DFT results

hexagonal LuTi3N4 in P63/mmc, #194 was studied in HSE12s, where its density of states within about 0.4 eV of the Fermi level equals 0.292 states/eV per atom, its shear modulus (Hill average) equals 195.3 GPa, its Young's modulus (Hill average) equals 476.4 GPa, its elastic constant C11 equals 534.9 GPa, its elastic constant C12 equals 147.5 GPa and its elastic constant C13 equals 157.4 GPa.
monoclinic TaTiSi4 in P2/c, #13 ((100) in-plane biaxial strain of -1.5%) was studied in r2SCAN+SOC, where its density of states within about 0.4 eV of the Fermi level equals 0.258 states/eV per atom.
Within r2SCAN, orthorhombic Ta11W in Cmmm, #65 ((001) in-plane biaxial strain of +4.5%) is found to have a density of states within about 0.4 eV of the Fermi level of 1.207 states/eV per atom, an energy relative to the unstrained cell of 48.55 meV/atom and a mean in-plane stress, positive in tension of 7.697 GPa.
Within rVV10, trigonal TiVPb2S8 in P-3m1, #164 is found to have a density of states within about 0.4 eV of the Fermi level of 0.457 states/eV per atom, a spin polarisation near the Fermi level of 46.95 %, a shear modulus (Hill average) of 14.33 GPa, a Young's modulus (Hill average) of 38.31 GPa, an elastic constant C11 of 96.65 GPa and an elastic constant C12 of 38.41 GPa.
tetragonal ScTiRu6B in P4/nmm, #129 was studied in PBEsol, where its density of states within about 0.4 eV of the Fermi level equals 1.175 states/eV per atom and its energy relative to the F-43m order equals -16.19 meV/atom.
cubic Ag4ZnCdO8 in F-43m, #216 was studied in v2-sregTM (remark: doubtful: the cells may be in different spin or electronic states, so their differences needn't come from the stated change), where its density of states within about 0.4 eV of the Fermi level equals 0.931 states/eV per atom.
CaNi2Pd2In6 in Amm2 was studied in HISS, where its density of states within about 0.4 eV of the Fermi level equals 0.319 states/eV per atom.
rhombohedral TaNb5C6 in R3, #146 (in the unit cell of TaNb5N6) was studied in PBEsol, where its density of states within about 0.4 eV of the Fermi level equals 0.622 states/eV per atom.
Within PBEsol, monoclinic Ba2GaTe4 in P21/m, #11 is found to have a density of states within about 0.4 eV of the Fermi level of 0.085 states/eV per atom.
triclinic HfNb3In2 in P1, #1 ((001) in-plane biaxial strain of -1%) was studied in HSE12+SOC, where its density of states within about 0.4 eV of the Fermi level equals 0.489 states/eV per atom.
orthorhombic Ta2WVS8 in Imm2, #44 (at p = 1.5 GPa) was studied in LDA, where its density of states within about 0.4 eV of the Fermi level equals 0.561 states/eV per atom.
Within r2SCAN, Sc3IrRhSn in I4/mmm is found to have a density of states within about 0.4 eV of the Fermi level of 0.454 states/eV per atom.